Computed values

When interstitial copper at a double Shockley-type stacking fault on (0001), (6,2) in Zhdanov notation, in silicon carbide (SiC) in P6_3mc, hexagonal (polytype 4H, Zhdanov numbers along the outward normal of the Si face, net charge +1) is calculated with HSE06 on r²SCAN geometries (VASP) (remark: not checked against measurements; the roomier sites of the hexagonal layers at the fault's edges weren't tried; uncertain by about 0.01 eV from the potential step across the fault), the fault segregation energy, minimum-energy site near the middle of the polar fault, negative for attraction, relative to the guest's lower-energy side is 0.006 eV.